Simulation summary

Calculations on CN (P-6m2) with vdW-DF-cx (remark: doubtful: it includes the strain energy of another functional's geometry) yield a structural energy difference relative to the Pnnm form of 2749 meV/atom.